First-principles data

compound	symmetry	functional	C33 [GPa]	C44 [GPa]	VRH Poisson's ratio
CsRbOsO4 (cesium rubidium osmium oxide)	I-4	GGA-PBEsol	18.59	2.02	0.400